{"compound": "adsorbate-free Ru(0001)", "system": "surface Ru atom (bonded to 9 Ru, and to C of the adsorbate; level with the adsorbate-free surface's top heavy atom; one of 2 alike) beside intact adsorbed hexafluorobutadiene, adsorbate coverage of 0.99 per nm²", "method": "PBEsol ΔSCF on r2SCAN+rVV10 geometries", "remark": "its lab check passed, but had no case like this", "Fermi-referenced Ru 3d5/2 XPS binding energy calibrated to a single measured peak [eV]": 279.67, "XPS chemical shift of Ru 3d5/2 from the substrate component [eV]": -0.33}